Simulation summary

Calculations on an O atom (bonded to 1 In and 2 Ga; 1.69 Å from the defect) at interstitial H (charge +1; as a hydroxyl; nearest metals Ga at 2.5 Å, In at 2.6 Å, Ga at 2.6 Å, In at 2.7 Å and In at 2.8 Å) in amorphous indium gallium zinc oxide with an atomic ratio of In:Ga:Zn = 3:2:1 with DFT (r2SCAN) (remark: not checked against measurements; a learned potential made the glass; without the cell's charged background, about 0.2 eV higher per unit of positive charge; with the core hole its sign may differ) yield an initial-state O 1s binding-energy shift (relative to its element's mean in the defect-free film) of -0.09 eV and an initial-state O 1s binding-energy shift (relative to the same atom without the defect) of -0.04 eV.
With PBEsol on HSE06 geometries, we obtain for the Ge–Ge complex (Ge_La–Ge_La) in hexagonal lanthanum oxide [#164] (charge -1, spin 1/2, about C1 symmetry, nucleus: La with 7 O at 2.33 to 2.88 Å, 3.81 Å from the atom with the most spin) (remark: this charge is never the stable one; the isotropic part lacks core polarization) an isotropic ¹³⁹La hyperfine coupling a of 54.0 MHz and an axial ¹³⁹La hyperfine coupling b (A∥ = a + 2b) of 3.35 MHz.
With PBEsol on HSE06 geometries, we obtain for the Si–Ti complex (Si_Hf–Ti_Hf) in HfO2 (hafnium oxide) [#29] (charge +1, spin 1/2, about C1 symmetry, nucleus: Hf with 7 O at 2.00 to 2.58 Å, 2.58 Å from the atom with the most spin) (remark: a lower, rearranged state exists; the electron may be partly the host's own; the isotropic part lacks core polarization) an isotropic ¹⁷⁷Hf hyperfine coupling a of -5.99 MHz and an axial ¹⁷⁷Hf hyperfine coupling b (A∥ = a + 2b) of 0.34 MHz.
With a mean-field microkinetic model on rev-vdW-DF2 (worse than guessing on published processes), we obtain for thermal ALD of Ru on Ru(10-15) from Ru(N,N'-dimethylacetamidinate)2(CO)2, followed by HCOOH (doses: 10 Pa for 2 s then 100 Pa for 10 s, with 5 s purges, Me-amd: N,N'-dimethylacetamidinate) (remark: this model missed its lab check; every site acts as a step edge in the model; the precursor already loosens a ligand as it lands; the model has no sink for the precursor's carbon, so any that stays limits growth; by-products leave only because the model's crowding weakens their binding; self-limited growth; not yet steady) a net Ru growth per cycle (100 °C) of 0.16 atoms/nm².